{"formula": "NiInO3", "sg": "Cmcm", "xc": "r2SCAN+U", "volume [Å³/atom]": 11.2}
{"formula": "C14 ScRu2", "xc": "PBE", "net moment [μB/atom]": 0.00}
{"formula": "NiRuP", "sg": "F-43m", "xc": "r2SCAN", "net moment [μB/atom]": 0.00}
{"formula": "SrCoScO5", "sg": "C2/c", "xc": "r2SCAN+U", "density [g/cm³]": 3.96, "energy above competing phases [meV/atom]": 212}